SCAN predicts that the point defect Fe_Al in B2 AlIr (1 in 16) has a net spin moment of the cell of 4.058 μB and a largest spin moment on one atom of 3.329 μB.
r2SCAN+D3(BJ)-ATM predicts that Ag substituting for Zn (site 3 of 4) in MgZn7O8 (Amm2) (1 in 14) has a net spin moment of the cell of 1 μB and a largest spin moment on one atom of 0.276 μB.
GGA-PBEsol predicts that the point defect O_F in cubic strontium fluoride (No. 225) (1 in 16) has a net spin moment of the cell of 1 μB and a largest spin moment on one atom of 0.491 μB.
mBJ gives the point defect Se_P in zinc blende aluminium phosphide (1 in 16) (remark: doubtful) a net spin moment of the cell of 0.095 μB and a largest spin moment on one atom of 0.001 μB.
GGA-PBE gives the point defect N_O (next to 1 W) in MoWO6 (No. 99) (4.17% N) a net spin moment of the cell of 1 μB and a largest spin moment on one atom of 0.411 μB.
GGA-PBE gives the point defect V_Ti× in TiSiO4 (titanium orthosilicate) (No. 12) (36-atom cell) a net spin moment of the cell of 0.000 μB and a largest spin moment on one atom of 0.000 μB.
GGA-PBEsol predicts that the point defect N_O (4-fold site) in YNbO4 (yttrium niobate) (No. 13) (6.25% N) has a net spin moment of the cell of 1 μB and a largest spin moment on one atom of 0.455 μB.
optB86b-vdW predicts that the point defect Sb_Mo in WMoSe4 (No. 164) (25% Sb) (remark: doubtful) has a net spin moment of the cell of 0.002 μB and a largest spin moment on one atom of 0.001 μB.